Formula & Space group & System & Functional & Work function [eV] \\
\hline
Fe3 Sn1 & Pm3̄m & (221) surface plane & r2SCAN meta-GGA & 4.37 \\